Calculated properties

An O atom (bonded to 3 In and 1 Ga; 3.96 Å from the defect) at an O vacancy holding two H (charge 0; as two H on metals; the missing O was bonded to 3 In and 1 Zn; nearest metals In at 2.1 Å, In at 2.1 Å, Zn at 2.3 Å, In at 2.5 Å and Zn at 2.9 Å) in amorphous In-Ga-Zn oxide (In:Ga:Zn = 3:1:1) was studied in LAK on r²SCAN geometries (remark: such values missed their lab check; a learned potential made the glass), where its NQCC C_Q for ¹⁷O equals 1.71 MHz. Within HSE06 on r²SCAN geometries, an O atom (bonded to 4 In at 2.12 to 2.36 Å) in glassy In2O3 (defect-free, quenched sample 7) (remark: such values missed their lab check; a learned potential made the glass) is found to have a NQCC C_Q for ¹⁷O of -3.24 MHz. An O atom (bonded to 1 In and 3 Zn; 3.32 Å from the defect) at an O vacancy (charge 0; the missing O was bonded to 2 In and 1 Zn; nearest metals In at 1.7 Å, In at 2.2 Å, Zn at 2.4 Å, In at 3.0 Å and In at 3.1 Å) in amorphous In-Ga-Zn oxide (In:Ga:Zn = 2:1:3) was studied in r2SCAN (remark: such values missed their lab check; a learned potential made the glass), where its NQCC C_Q for ¹⁷O equals -1.75 MHz and its EFG asymmetry parameter η equals 0.44. An O atom (of a hydroxyl; neighbours Ga at 1.90 Å (which has 5 O), In at 2.09 Å (6 O); H at 0.983 Å; 0.98 Å from the defect) at interstitial H (charge +1; as a hydroxyl; nearest metals Ga at 2.5 Å, Ga at 2.6 Å, Ga at 2.6 Å, Zn at 2.7 Å and In at 2.8 Å) in amorphous In-Ga-Zn oxide (In:Ga:Zn = 2:3:1) was studied in HSE06 on r²SCAN geometries (remark: such values missed their lab check; a learned potential made the glass), where its NQCC C_Q for ¹⁷O equals 6.78 MHz and its EFG asymmetry parameter η equals 0.61. An O atom (bonded to 1 In, 2 Ga and 1 Zn; 3.43 Å from the defect) at interstitial H (charge +1; as a hydroxyl; nearest metals Ga at 2.3 Å, In at 2.6 Å, Ga at 2.8 Å, Ga at 2.8 Å and Ga at 2.9 Å) in amorphous multicomponent oxide with In, Ga and Zn cations in a mole ratio of 1:2:1 was studied in HSE06 on r²SCAN geometries (remark: such values missed their lab check; a learned potential made the glass), where its NQCC C_Q for ¹⁷O equals 2.36 MHz. An O atom (bonded to 1 In and 3 Zn; 2.95 Å from the defect) at interstitial H (charge -1; as H on metal; nearest metals Zn at 1.6 Å, In at 2.0 Å, In at 2.7 Å, Zn at 2.7 Å and Zn at 2.8 Å) in amorphous In-Zn oxide (In:Zn = 1:1) was studied in r2SCAN (remark: such values missed their lab check; a learned potential made the glass; usually not the lowest form at this charge; includes a lasting rearrangement of the glass), where its NQCC C_Q for ¹⁷O equals -1.59 MHz and its EFG asymmetry parameter η equals 0.66. An O atom (bonded to 3 In and 1 Zn at 1.90 to 2.21 Å) in amorphous In-Zn oxide (In:Zn = 1:2) (defect-free, quenched sample 5) was studied in HSE06 on r²SCAN geometries (remark: such values missed their lab check; a learned potential made the glass), where its NQCC C_Q for ¹⁷O equals -2.47 MHz. An O atom (bonded to 4 In; 3.79 Å from the defect) at interstitial H (charge +1; as a hydroxyl; nearest metals In at 2.6 Å, In at 2.7 Å, In at 2.8 Å, In at 2.9 Å and In at 3.0 Å) in amorphous In-Zn oxide (In:Zn = 5:1) was studied in r2SCAN (remark: such values missed their lab check; a learned potential made the glass), where its NQCC C_Q for ¹⁷O equals -3.28 MHz and its EFG asymmetry parameter η equals 0.81. Within r2SCAN, an O atom (bonded to 1 Ga and 2 Zn; 3.95 Å from the defect) at an O vacancy holding two H (charge +2; as one H on metal and a hydroxyl; the missing O was bonded to 2 Ga and 1 Zn; nearest metals Ga at 1.8 Å, Ga at 1.9 Å, Zn at 2.6 Å, Zn at 3.2 Å and Ga at 3.4 Å) in amorphous In-Ga-Zn oxide (In:Ga:Zn = 1:3:6) (remark: such values missed their lab check; a learned potential made the glass) is found to have a NQCC C_Q for ¹⁷O of 4.63 MHz and an EFG asymmetry parameter η of 0.18. Within r2SCAN, an O atom (bonded to 4 In; 3.77 Å from the defect) (the higher in coupling of 2 such) at an O vacancy with one H 3.3 Å away (charge -1; as H on metal; the missing O was bonded to 2 Ga and 1 Zn; the metals nearest to the vacant site are Ga at 1.6 Å, In at 2.0 Å, Ga at 2.2 Å, Zn at 3.3 Å and In at 3.7 Å) in amorphous multicomponent oxide with In, Ga and Zn cations in a mole ratio of 10:1:1 (remark: such values missed their lab check; a learned potential made the glass; it may ionize in a larger cell; metals trap two of the electrons, and in HSE06 such forms are almost never as stable as charge +1; includes a lasting rearrangement of the glass) is found to have a NQCC C_Q for ¹⁷O of 2.19 MHz and an EFG asymmetry parameter η of 0.20. Within HSE06 on r²SCAN geometries, an O atom (bonded to 3 In; 3.61 Å from the defect) at an O vacancy (charge +2; the missing O was bonded to 2 In and 1 Ga; nearest metals In at 2.2 Å, In at 2.2 Å, Ga at 2.9 Å, In at 3.1 Å and Ga at 3.2 Å) in In-Ga-O in the amorphous phase (In:Ga at. ratio 2:1) (remark: such values missed their lab check; a learned potential made the glass) is found to have a NQCC C_Q for ¹⁷O of 6.61 MHz. Within HSE06 on r²SCAN geometries, an O atom (bonded to 3 Ga at 1.81 to 1.97 Å) (the higher in coupling of 2 such) in glassy Ga2O3 (defect-free, quenched sample 7) (remark: such values missed their lab check; a learned potential made the glass) is found to have a NQCC C_Q for ¹⁷O of 4.77 MHz. An O atom (bonded to 2 In and 2 Zn; to 1 In and 3 Zn without the defect; 2.60 Å from the defect) at interstitial H (charge -1; as H on metal; nearest metals Zn at 1.7 Å, Zn at 1.9 Å, In at 2.3 Å, Zn at 2.5 Å and Zn at 3.1 Å) in amorphous multicomponent oxide with In, Ga and Zn cations in a mole ratio of 5:1:6 was studied in HSE06 on r²SCAN geometries (remark: such values missed their lab check; a learned potential made the glass; usually not the lowest form at this charge; includes a lasting rearrangement of the glass; the sign means little, as η is near 1), where its NQCC C_Q for ¹⁷O equals 2.21 MHz. An O atom (bonded to 4 In; 3.38 Å from the defect) at an O vacancy with one H 2.3 Å away (charge -1; as H on metal; the missing O was bonded to 3 In; the metals nearest to the vacant site are In at 1.3 Å, In at 2.0 Å, In at 2.5 Å, In at 3.7 Å and In at 3.8 Å) in In-Ga-O in the amorphous phase (In:Ga at. ratio 3:1) was studied in HSE06 on r²SCAN geometries (remark: such values missed their lab check; a learned potential made the glass; the structure isn't a minimum in HSE06; it may ionize in a larger cell; metals trap two of the electrons, and in HSE06 such forms are almost never as stable as charge +1), where its NQCC C_Q for ¹⁷O equals 1.31 MHz. An O atom (bonded to 1 Ga and 2 Zn; 3.26 Å from the defect) at an O vacancy holding one H (charge +1; as H on metal; the missing O was bonded to 3 Ga; nearest metals Ga at 1.6 Å, Ga at 2.7 Å, Ga at 3.2 Å, Ga at 3.4 Å and Zn at 3.4 Å) in Ga-Zn-O in the amorphous phase (Ga:Zn at. ratio 2:1) was studied in r2SCAN (remark: such values missed their lab check; a learned potential made the glass), where its NQCC C_Q for ¹⁷O equals 4.38 MHz and its EFG asymmetry parameter η equals 0.70. Within LAK on r²SCAN geometries, an O atom (bonded to 1 In and 2 Ga; 2.84 Å from the defect) at an O vacancy (charge +2; the missing O was bonded to 3 Ga; nearest metals Ga at 1.9 Å, Ga at 2.2 Å, Ga at 2.6 Å, In at 2.8 Å and Ga at 3.1 Å) in In-Ga-O in the amorphous phase (In:Ga at. ratio 1:2) (remark: such values missed their lab check; a learned potential made the glass; includes a lasting rearrangement of the glass; the sign means little, as η is near 1) is found to have a NQCC C_Q for ¹⁷O of 4.84 MHz. An O atom (bonded to 3 In and 1 Ga; 3.04 Å from the defect) at an O vacancy (charge +2; the missing O was bonded to 2 In and 1 Ga; nearest metals In at 2.0 Å, In at 2.3 Å, Ga at 2.5 Å, In at 3.1 Å and In at 3.4 Å) in amorphous multicomponent oxide with In, Ga and Zn cations in a mole ratio of 2:1:1 was studied in HSE06 on r²SCAN geometries (remark: such values missed their lab check; a learned potential made the glass; includes a lasting rearrangement of the glass), where its NQCC C_Q for ¹⁷O equals 1.99 MHz. An O atom (bonded to 1 In and 3 Zn; 2.98 Å from the defect) at an O vacancy (charge 0; the missing O was bonded to 1 In and 3 Zn; nearest metals Zn at 1.5 Å, Zn at 1.6 Å, Zn at 1.6 Å, In at 2.4 Å and Zn at 3.6 Å) in amorphous multicomponent oxide with In, Ga and Zn cations in a mole ratio of 1:1:4 was studied in HSE06 on r²SCAN geometries (remark: such values missed their lab check; a learned potential made the glass), where its NQCC C_Q for ¹⁷O equals -3.41 MHz. An O atom (bonded to 2 In and 1 Ga; to 3 In and 1 Ga without the defect; 3.14 Å from the defect) at an O vacancy holding one H (charge -1; as H on metal; the missing O was bonded to 4 In; nearest metals In at 1.9 Å, In at 2.1 Å, In at 2.4 Å, In at 2.9 Å and Ga at 3.5 Å) in amorphous multicomponent oxide with In, Ga and Zn cations in a mole ratio of 3:2:1 was studied in r2SCAN (remark: such values missed their lab check; a learned potential made the glass; it may ionize in a larger cell; metals trap two of the electrons, and in HSE06 such forms are almost never as stable as charge +1), where its NQCC C_Q for ¹⁷O equals 4.64 MHz and its EFG asymmetry parameter η equals 0.52. Within r2SCAN, an O atom (bonded to 1 Ga and 3 Zn at 1.87 to 2.04 Å) in Ga-Zn-O in the amorphous phase (Ga:Zn at. ratio 1:5) (defect-free, quenched sample 7) (remark: such values missed their lab check; a learned potential made the glass; the sign means little, as η is near 1) is found to have a NQCC C_Q for ¹⁷O of -1.68 MHz and an EFG asymmetry parameter η of 0.94. Within HSE06 on r²SCAN geometries, an O atom (bonded to 1 In and 3 Zn; 3.35 Å from the defect) at an O vacancy holding one H (charge -1; as H on metal; the missing O was bonded to 2 In and 1 Zn; nearest metals In at 1.7 Å, Zn at 1.8 Å, In at 2.6 Å, Zn at 2.8 Å and In at 3.0 Å) in In-Zn-O in the amorphous phase (In:Zn at. ratio 1:5) (remark: such values missed their lab check; a learned potential made the glass; it may ionize in a larger cell; metals trap two of the electrons, and in HSE06 such forms are almost never as stable as charge +1) is found to have a NQCC C_Q for ¹⁷O of -2.75 MHz. An O atom (bonded to 3 Ga; 2.99 Å from the defect) at an O vacancy with one H 2.2 Å away (charge -1; as H on metal; the missing O was bonded to 1 In, 1 Ga and 2 Zn; the metals nearest to the vacant site are Ga at 1.7 Å, Zn at 1.8 Å, Zn at 2.3 Å, In at 2.4 Å and Zn at 2.9 Å) in amorphous InGaZnO4 quenched at 3 K/ps was studied in r2SCAN (remark: such values missed their lab check; a learned potential made the glass; metals trap two of the electrons, and in HSE06 such forms are almost never as stable as charge +1), where its NQCC C_Q for ¹⁷O equals 4.73 MHz and its EFG asymmetry parameter η equals 0.69. Within LAK on r²SCAN geometries, an O atom (bonded to 1 In, 1 Ga and 1 Zn; 3.13 Å from the defect) at an O vacancy holding two H (charge +2; as one H on metal and a hydroxyl; the missing O was bonded to 3 Ga; nearest metals Ga at 1.5 Å, Zn at 2.9 Å, Ga at 3.0 Å, Ga at 3.0 Å and Ga at 3.0 Å) in amorphous In-Ga-Zn oxide (In:Ga:Zn = 1:4:1) (remark: such values missed their lab check; a learned potential made the glass; includes a lasting rearrangement of the glass) is found to have a NQCC C_Q for ¹⁷O of 5.06 MHz. An O atom (bonded to 2 Ga and 1 Zn; 3.59 Å from the defect) at an O vacancy holding one H (charge +1; as H on metal; the missing O was bonded to 1 Ga and 2 Zn; nearest metals Zn at 1.6 Å, Zn at 1.9 Å, Ga at 2.8 Å, Ga at 3.2 Å and Ga at 3.4 Å) in Ga-Zn-O in the amorphous phase (Ga:Zn at. ratio 1:1) was studied in r2SCAN (remark: such values missed their lab check; a learned potential made the glass; includes a lasting rearrangement of the glass), where its NQCC C_Q for ¹⁷O equals 5.64 MHz and its EFG asymmetry parameter η equals 0.38.